Calculated properties

lanthanum yttriate (LaYO₃) in R3̄, R3̄-type order, 61% pairs of dissimilar atoms / GGA-PBEsol (remark: doubtful: a label or description may not fit the structure that was computed) / computed energy gap 3.95 eV
CdCl₆In₂Sr in R3 / HSE / computed energy gap 4.44 eV
Al₂As₃Ga₂P in P3m1, +2% [0001] uniaxial strain, lateral dimensions fixed / r²SCAN / computed energy gap 1.42 eV
C34H44 in P-1, at 0.5 GPa / r2SCAN+D3(BJ) (remark: doubtful: the cell isn't fully relaxed) / computed energy gap 1.58 eV